First-principles data

compound & space group & system & method & remark & result \\
\hline
Sr4IrIn & C2/c & - & r2SCAN, from the optical spectrum & - & plasma energy of the free electrons 2.10 eV \\
NaPtAlO4 & Imma & - & r2SCAN meta-GGA & - & energy of formation -1.90 eV per atom \\
Mg4HgCd2ZnSb16 & P1 & - & HSE06 hybrid DFT & - & calculated least direct gap 0.81 eV \\
BiSbS3 & P21/m & - & r2SCAN meta-GGA & - & net moment 0.00 μB per atom \\
IrSbTe & P213 & - & r2SCAN+D4 & - & net moment 0.00 μB per atom \\
Zn8(NH2)8ClF7 & P1 & - & r2SCAN meta-GGA & - & volume 12.6 Å³ per atom \\
LuCuO3 & Pnma & - & r2SCAN+U+rVV10 & - & largest atomic moment 0.86 μB; magnetisation 0.00 T \\
delafossite CuCoO2 & R-3m & temperature: 300, mass of: Co, mass: 27.0 & Boltzmann equation in r2SCAN+U, with Co's mass set to 27 & - & mean lattice thermal conductivity at 300 K by the Boltzmann equation in r2SCAN+U, with one element's mass changed 110.10 W/(m K); lattice thermal conductivity in its best direction at 300 K by the Boltzmann equation in r2SCAN+U, with one element's mass changed 121.88 W/(m K); lattice thermal conductivity in its worst direction at 300 K by the Boltzmann equation in r2SCAN+U, with one element's mass changed 86.55 W/(m K); ratio of the best direction's lattice thermal conductivity to the worst's at 300 K by the Boltzmann equation in r2SCAN+U, with one element's mass changed 1.41; mean lattice thermal conductivity with one isotope of each element at 300 K by the Boltzmann equation in r2SCAN+U, with one element's mass changed 112.39 W/(m K); mean width of the phonons, as a share of their frequency, at 300 K by the Boltzmann equation in r2SCAN+U, with one element's mass changed 2.22 % \\
Y2Re3Ru & P63/mmc & - & r2SCAN meta-GGA & - & energy of formation -0.26 eV per atom \\
Ti7N8 & Fm-3m & - & r2SCAN meta-GGA & - & volume 9.9 Å³ per atom \\
Mg7Sn2Sb2 & Fd-3m & - & r2SCAN+rVV10 & - & energy of formation -0.32 eV per atom \\
Ca2MgAl3Si3P & Pm & - & r2SCAN meta-GGA & - & calculated band gap 0.00 eV \\
Sc2AlTi4Ge2N10 & P-3m1 & - & r2SCAN meta-GGA & - & volume 10.4 Å³ per atom \\
DyS2 & P21/c & - & HSE06 hybrid DFT & 4f levels left out & calculated band gap 0.99 eV \\
Pt3Se4 & R-3m & - & vdW-DF-cx & - & volume 19.6 Å³ per atom \\
Zn3Be2S5 & P21 & - & HSE06 hybrid DFT & - & calculated least direct gap 4.39 eV; density 3.56 g/cm³; energy above competing phases 21 meV/atom \\